Compound	Functional	Remark	Dielectric film density [g cm⁻³]	Gate dielectric optical permittivity ε_opt
amorphous LaTaO4 on GaN	DFT (r2SCAN)	a learned potential made the glass	6.990	4.053
a-AlTaO4 in contact with GaAs	DFT (r2SCAN)	a learned potential made the glass; this method failed its lab check	5.260	3.216
a-Hf0.6Sm0.4O1.8 in contact with GaN	DFT (r2SCAN)	a learned potential made the glass	8.362	4.067
a-Si0.6Sc0.4O1.8 in contact with 4H-SiC	DFT (r2SCAN)	a learned potential made the glass	2.682	2.716
a-MgSiO3 in contact with 4H-SiC	DFT (r2SCAN)	a learned potential made the glass	2.592	2.401
a-Tm2O3 in contact with 4H-SiC	DFT (r2SCAN)	a learned potential made the glass	8.942	3.737
amorphous Hf2P2O9 on 4H-SiC	DFT (r2SCAN)	a learned potential made the glass	4.495	2.609
a-HfTiO4 in contact with 4H-SiC	DFT (r2SCAN)	a learned potential made the glass	6.182	4.397